pseudomorphic Fe on graphene; rev-vdW-DF2 (remark: the same calculation in r2SCAN+rVV10 missed its lab check on wetting); energy per atom to add ML 1, referenced to strain-free bulk metal (negative if wetting) 1.61 eV; layer 2 addition energy per atom, relative to the equilibrium bulk metal 0.09 eV; layer 3 addition energy per atom, relative to the equilibrium bulk metal 0.17 eV; first-monolayer wetting energy per unit area relative to the bulk metal (negative = wetting) 4.91 J/m2; energy released per atom on forming the first monolayer from free gas-phase atoms (positive if exothermic) 3.42 eV
hexagonal Co(01-16) [P6_3/mmc, hexagonal], unreconstructed, vicinal to (0001); LDA on rescaled PBEsol geometries (remark: not checked against measurements); work function Φ 4.98 eV; vs experiment: Co (hcp, P63/mmc): work function = 5 eV
amorphous mixed oxide of indium, gallium and zinc in the atomic proportions 5:1:3, In atom (bonded to 5 O; 3.46 Å from the defect) at interstitial H (charge -1; as H on metal; nearest metals Zn at 1.7 Å, In at 1.9 Å, In at 2.9 Å, Zn at 3.1 Å and In at 3.5 Å); LAK on r2SCAN geometries (remark: such values missed their lab check, which had only other elements; a learned potential made the glass; usually not the lowest form at this charge; includes a lasting rearrangement of the glass); quadrupole coupling constant C_Q of ¹¹⁵In -192 MHz
bixbyite In2O3 [Ia-3], Zr on In's site next to a vacancy of In, charge -2, on the In site with 6 O at 2.18 Å and the In site with 6 O at 2.13 to 2.23 Å, atom: O with 1 Zr at 2.06 Å and 2 In at 2.07 to 2.11 Å, 2.1 Å from the defect; r2SCAN ΔSCF (remark: such values missed their lab check); binding-energy shift of the O 1s photoemission peak from its position in the defect-free material -1.03 eV; initial-state contribution to the O 1s core-level shift relative to the perfect crystal -1.22 eV; final-state contribution to the O 1s core-level shift relative to the perfect crystal 0.19 eV
cymene adsorbed on Ru(0001), cymene: p-cymene; optB88-vdW//rev-vdW-DF2 (remark: the same calculation in rev-vdW-DF2 missed its lab check on binding energies); Gibbs free energy change on adsorption (harmonic) at 200 °C and 10 Pa -1.09 eV; Gibbs free energy change on adsorption (harmonic) at 300 °C and 10 Pa -0.77 eV; Gibbs free energy change on adsorption (harmonic) at 400 °C and 10 Pa -0.46 eV
(433) TB in C11b WSi2; RPBE (remark: not checked against measurements); work of separation (W_sep) 2.86 J/m2
wurtzite-type GaN with indium substituted on 16.7% of the cation sites, (0001) film at +1% biaxial strain, one quasi-random Ga40In8N48 cell; DFT-LDA (remark: not checked against measurements); open-circuit LA velocity along c, vL^D 7.48 km/s
gaseous Al(SiH3)⁺, doublet, cation of: (silyl)aluminium; ωB97X-D3(BJ); zero-point energy EZP 0.650 eV; harmonic wavenumber of the lowest-frequency vibration 280 cm^-1; maximum harmonic vibrational wavenumber 2308 cm^-1
tetragonal Mo5Si3 [I4/mcm, tetragonal]; RPBE (remark: not checked against measurements); electron-phonon interaction constant lambda 0.489; a-axis transport EPC constant 0.465; transport electron-phonon coupling strength λtr for current along c 0.486; ωln (log-averaged phonon frequency) 21.1 meV
reaction AlHBr(g) + e⁻ → AlH⁺(g) + Br(g) + 2e⁻; ωB97M-V//ωB97X-D3(BJ) (remark: not checked against measurements); thermochemical threshold at 0 K 10.98 eV
amorphous oxide of Ga and Zn in the atomic ratio 1:1, O atom (bonded to 2 Ga and 2 Zn; 2.43 Å from the defect) at interstitial H (charge -1; as a hydroxyl; nearest metals Ga at 2.4 Å, Zn at 2.4 Å, Zn at 2.7 Å, Zn at 3.1 Å and Zn at 3.2 Å); HSE06 on r2SCAN geometries (remark: such values missed their lab check; a learned potential made the glass; metals trap two of the electrons, and in HSE06 such forms are almost never as stable as charge +1; includes a lasting rearrangement of the glass); C_Q (e²qQ/h) of ¹⁷O 1.78 MHz
symmetric tilt grain boundary in hcp Ti with tilt axis [1-210] and grain boundary plane (20-21); r2SCAN + Landauer transport (remark: this method missed its lab check; the boundary changed form in its last relaxation); specific resistance, ↑ spin channel only 3.12 fΩ m²; AR_↓ 3.51 fΩ m²